* K4ZnP2 [R-3m, rhombohedral]: r2SCAN+rVV10 calculated density 2.01 g/cc, energy relative to competing phases -60 meV per atom, cohesive energy of the solid 2.30 eV/atom
* SrCaGa2Si2 [P-6m2, hexagonal]: r2SCAN, from the optical spectrum plasma frequency of the conduction electrons 3.61 eV
* Sr2CaNiSi [P-6m2, hexagonal]: PBEsol enthalpy of formation -0.3 eV/atom
* NiFeF6 [P-1, triclinic]: r2SCAN+U magnetization M 0.0 μ_B/atom
* Cu2Al2Se3S [C2, monoclinic]: HSE06 calculated VBM–CBM gap 2.5 eV
* BiB3O6 [C2]: HSE06 calculated min. direct gap 5.95 eV, calculated Eg (with SOC) 4.79 eV, calculated density 3.53 g/cc, energy relative to competing phases 61 meV per atom [measured: BiB3O6 (α, C2): density 5.033 g/cm³ (single crystal)]
* Si7AsH7 [Pm, monoclinic]: r2SCAN+rVV10 electron density-of-states effective mass 1.35 m_e, lightest principal electron mass 0.19 m_e, electron effective mass in the heaviest direction 1.57 m_e, vertical energy gap from the conduction band edge to the next band up 0.71 eV, hole DOS mass 1.24 m_e, lowest hole effective mass in any crystal direction 0.27 m_e
* Fr2NaAlI6 [Fm-3m, cubic]: DD-RSH-CAM with spin-orbit coupling calculated VBM–CBM gap 2.8 eV
* Tl2PdI4 [P4/mmm, tetragonal]: r2SCAN+rVV10 calculated VBM–CBM gap 0.6 eV
* LiBe3AlS5 [P2_1, monoclinic]: r2SCAN static relative permittivity 7
* TiO2-II [Pbcn], temperature: 300: Boltzmann equation in r2SCAN avg. lattice thermal conductivity (LTC) at 300 K with the r2SCAN meta-GGA 7.6 W/mK [measured: TiO2 (tetragonal): thermal conductivity 8 W/(m K)]
* Ra2IBrF2 [P4mm]: r2SCAN magnetization M 0.0 μ_B/atom
* AuCrTeSe [R3m, rhombohedral]: HSE06 calculated VBM–CBM gap 0.8 eV
* Cs2H(SH) [I4/m, tetragonal]: r2SCAN+rVV10 calculated density 3.83 g/cc, energy relative to competing phases 75 meV per atom, cohesive energy of the solid 2.55 eV/atom
* La2Ga2I [P-6m2, hexagonal]: r2SCAN calculated density 6.36 g/cc, energy relative to competing phases 11 meV per atom, cohesive energy of the solid 4.05 eV/atom, DOS(EF) 0.48 per eV per atom
* Ti3IrC2 [P6_3/mmc, hexagonal]: r2SCAN calculated density 8.39 g/cc, energy relative to competing phases 71 meV per atom, cohesive energy of the solid 6.97 eV/atom, DOS(EF) 0.37 per eV per atom
* Y2IrBr2 [P6_3/mmc, hexagonal]: vdW-DF3-opt2 calculated density 6.51 g/cc, energy relative to competing phases 104 meV per atom, DOS(EF) 0.75 per eV per atom
* ZrNi4Be8 [I4/mmm, tetragonal]: PBE V/N 10 Å^3/atom
* Sn2ClF3 [P213]: r2SCAN with independent particles and HSE06's gap, at long wavelengths zero-frequency birefringence at the independent-particle level 0.000, n(0) (IPA) 1.94
* Ba2HfZrO6 [Fm-3m, cubic]: r2SCAN (remark: without LO-TO splitting) highest-frequency Γ mode without LO–TO splitting 808 cm^-1
* Y2CS [R-3m, rhombohedral]: r2SCAN, of the electrons alone, at long wavelengths refractive index n 3.848, birefringence 0.556
* SrThO3 [R3c]: HSE06 calculated min. direct gap 5.22 eV
* Ca(IO3)(OH) [P1]: r2SCAN enthalpy of formation -1.4 eV/atom
* MgGaCl3 [Pm-3m]: HSE06 calculated VBM–CBM gap 4.9 eV